Computed values

Cu3La2Zn [Pmm2, #25] | PET-OMat-S (machine-learned potential) | V/N 21.2 Å3/atom
CaScTeSe [R3m] | r2SCAN | ρλ figure of merit for basal-plane transport 16.41 10⁻¹⁶ Ω m² | out-of-plane (c-axis) ρλ product 32.93 10⁻¹⁶ Ω m²
B3InN4 [Cm, #8], (001) biaxial strain, ε∥ = +1%, ε⊥ = 0 | PBEsol | strain energy 3.521 meV per atom | ⟨σ∥⟩ (tension positive) 6.915 GPa
AlHg2KS4 [I222, #23] | HSE06 | calculated lowest direct band-gap energy E_dir 3.023 eV
Mg3Sc4Cu [P4/mmm] | r2SCAN | V/N 21.8 Å3/atom
AuCuPdZn [Pmmm, #47] | LDA | E_form -0.35 eV atom⁻¹
Li3Se4V [P-43m, #215] | PBEsol | hole eff. mass (directional harmonic avg.) 1.452 m_e | arithmetic mean of the Voigt and Reuss shear moduli 4.17 GPa | VRH Young's modulus 11.04 GPa | elastic stiffness coefficient c11 26.32 GPa | elastic stiffness coefficient c12 2.39 GPa
Al3AsPSb [P3m1, #156] | PBEsol | E_form -0.32 eV atom⁻¹
ScGe [P21/m] | HSE12 | average DOS within approximately ±0.4 eV of the Fermi level 0.354 states/eV per atom
AlBNP [Pmm2, #25], (010) biaxial strain, ε = -1% | r2SCAN | average DOS within approximately ±0.2 eV of the Fermi level 0.146 states/eV per atom | strain energy 1.674 meV per atom | ⟨σ∥⟩ (tension positive) -2.488 GPa
HfTiN2 [Pmma] | mBEEF | average DOS within approximately ±0.2 eV of the Fermi level 0.329 states/eV per atom
FeAsTe [P21/c], -2% uniaxial strain along [010] | PBEsol | lowest optical-branch frequency at the BZ center (negative for an imaginary mode) 100.1 cm⁻¹